Computed values

## amorphous 2:1:1 indium-gallium-zinc oxide, In atom (neighbours O at 2.14, 2.16, 2.16, 2.18 and 2.20 Å; H at 1.92 Å; nearest metal Zn at 2.86 Å; 1.92 Å from the defect) at an O vacancy holding one H (charge +1; as H on metal; the missing O was bonded to 3 In and 1 Zn; nearest metals In at 2.0 Å, Zn at 2.0 Å, In at 2.3 Å, In at 2.4 Å and Ga at 3.2 Å)
r²SCAN results
remark: such values missed their lab check, which had only other elements; a learned potential made the glass; the sign means little, as η is near 1
¹¹⁵In quadrupolar coupling constant C_Q: 111 MHz
electric field gradient asymmetry parameter: 0.97

## bare TiN(100), Si atom (bonded to 3 O and C, and to N of the surface) of intact adsorbed Si(nPr)(OMe)3, coverage 0.56 per nm²
PBEsol ΔSCF on r2SCAN+rVV10 geometries results
remark: not checked against measurements; the hole is probably overscreened in this small cell
core-level Si 2p3/2 binding-energy shift (relative to Si bonded to 3 O and C in gaseous Si(nPr)(OMe)3, after adding the adsorbate-free surface's work function): -1.71 eV

## monoclinic ZrO2 [P21/c], Ni on Zr's site, charge -2, spin 1, about C1 symmetry, nucleus: O with 3 Zr at 2.11 to 2.21 Å and 1 Ni at 2.21 Å, 2.21 Å from the atom with the most spin
DD-PBE0 on HSE06 geometries results
¹⁷O isotropic hyperfine coupling constant: -15.4 MHz
axial component of the ¹⁷O hyperfine tensor, (A∥ − A_iso)/2: -3.08 MHz
¹⁷O quadrupolar coupling constant CQ: -1.29 MHz
net spin within the atom's Voronoi cell: 0.029 electrons

## amorphous 1:3:6 indium-gallium-zinc oxide, O atom (neighbours Ga at 1.87 Å (which has 4 O), Zn at 1.99 Å (4 O), Zn at 2.02 Å (4 O), Zn at 2.26 Å (3 O); 3.45 Å from the defect) at an O vacancy (charge 0; the missing O was bonded to 4 Zn; nearest metals Zn at 1.6 Å, Zn at 1.8 Å, Zn at 1.8 Å, Zn at 2.9 Å and Zn at 3.1 Å)
r²SCAN results
remark: such values missed their lab check; a learned potential made the glass; the sign means little, as η is near 1
nuclear quadrupole coupling constant C_Q of ¹⁷O: 1.64 MHz
electric field gradient asymmetry parameter: 0.93

## a-GeS2, one HCl molecule, at one cell's bottleneck, in a ring of 12 Ge and 12 S atoms, centred 2.68 Å from the nearest atom of the undisturbed glass, closest contact H to S 2.26 Å
rev-vdW-DF2 on r2SCAN+rVV10 geometries results
remark: not checked against measurements; a learned potential made the glass; for the intact gas, which may also react with the glass; the top is approximate, as no saddle converged
overall permeation barrier along the optimal minimum-energy path (MEP) through the glass, referenced to the isolated gas species: 0.06 eV
diffusion barrier (highest point on the lowest-barrier path through the glass, relative to the lowest-energy site): 0.51 eV

## AlH3(N(CH3)3) adsorbate on the Al/Ru-terminated (110) surface of RuAl
detailed balance with unit sticking on rev-vdW-DF2 results
remark: this method missed its lab check on binding energies
desorption rate constant at 200 °C, log10(k/s⁻¹): -21.8
desorption rate constant at 300 °C, log10(k/s⁻¹): -15.1
desorption rate constant at 400 °C, log10(k/s⁻¹): -10.4

## hydroxylated (101) face of α-cristobalite SiO2 with 4.9 OH nm⁻² present as single silanols, band of the C-C stretch of CH bonded to two C and Ru (mixed with the bend of CH bonded to two C and Ru; the higher in wavenumber of 2 such; 2 modes per cell) at the reacting site after the step O-H* + RuCpEt(CO)2 → O-Ru(C5H5)(CO)2* + C2H6, 1.6 nm² cell
r2SCAN+rVV10 results
remark: the product may have lower forms
mean internuclear distance r of the bonds taking part in the stretch: 1.427 angstrom
bond-parallel Cartesian force constant k∥ between the two bonded atoms: 27.8 eV/Å²
relative weight of the specified vibration in the band: 72 %

## polar o-Hf0.5Zr0.5O2 with 3.12% of the cations replaced by Zn and 1.56% of the O sites left vacant as compensation, (001) film at +2% biaxial strain, one quasi-random Zr16Hf15ZnO63 cell, uniform polarization reversal with oxygen crossing the cation planes, through Pbcm
r2SCAN+rVV10 results
remark: this method missed its lab check; real films switch at far lower fields
intrinsic coercive field from max. dE/dP along the path, forward switching: 14.8 MV/cm
intrinsic Ec from the steepest slope of the path (backward): 14.8 MV/cm

## CH2NH* → CHNH* + H*, Al/Cu-terminated θ-CuAl2(101)
RPBE//rev-vdW-DF2 results
reaction barrier measured from the adsorbed reactant: 1.14 eV
ETS relative to the gas-phase reactant: 0.19 eV

## bare Co(0001) surface, C atom (in CH3; bonded to 3 H, and to 3 Co of the surface) of the adsorbed product of the step GaMe3 → GaMe2* + Me*, coverage 1.19 per nm²
RPBE ΔSCF on r2SCAN+rVV10 geometries results
remark: not checked against measurements; the product may have lower forms
ΔBE(C 1s) vs. C bonded to 3 H and Ga in GaMe3(g) (adsorbate-free surface work function added): -0.89 eV

## monoclinic hafnium dioxide, sulfur dopant on an oxygen site paired with copper at an interstitial site, charge +1, on the O site with 3 Hf at 2.04 to 2.14 Å, atom: Hf with 6 O at 2.06 to 2.31 Å, 1 S at 2.43 Å and 1 Cu at 2.66 Å, 2.4 Å from the defect
r2SCAN ΔSCF results
remark: such values missed their lab check, which had only other elements; the frozen core may make Hf's shifts 10 to 20% too large
Hf 4f XPS chemical shift relative to the defect-free host: -0.09 eV
initial-state Hf 4f binding-energy shift with respect to the pristine crystal: 0.14 eV
ΔEB(Hf 4f) due to final-state effects (vs. the pristine host): -0.23 eV

## reaction SiH3CH3* → CH3* + SiH3* on Si-terminated C54-TiSi2(111) precovered with 4.4 CH3CH(CH3)O per nm², 1.36 nm² cell
r2SCAN+rVV10//rev-vdW-DF2 results
remark: not checked against measurements; the surface itself rearranges; the layer rearranges into a lower form than its reference; an adsorbed state may be short-lived; the layer rearranges into a higher form than its reference, and a lower one may exist; the layer has a lower arrangement that the search missed; the search may have missed a lower arrangement of the layer
reaction energy with each species adsorbed separately: 0.82 eV